Within r2SCAN, the Y<sub>3</sub>InO<sub>6</sub>(14-50) surface (space group R-3) (outermost layer O, subsurface YO, from the bulk band edges) is found to have a conduction band minimum below the vacuum level of 1.00 eV.
the monoclinic Gd<sub>2</sub>MoO<sub>6</sub>(110) surface (outermost layer O, subsurface O, O, Mo, 2 O, Gd and O, from the bulk band edges) was studied in HSE06, where its conduction band minimum below the vacuum level equals 5.15 eV.